{"formula": "PtSi deposited on c-BN (110)", "xc": "r²SCAN with HSE06 band edges", "remark": "this method failed its lab check", "Schottky barrier to the conduction band [eV]": 2.49, "Schottky barrier to the valence band [eV]": 3.30}
{"formula": "YAu deposited on O-terminated diamond (100)", "xc": "r²SCAN with HSE06 band edges", "remark": "this method failed its lab check", "Schottky barrier to the conduction band [eV]": 4.47, "Schottky barrier to the valence band [eV]": 0.82}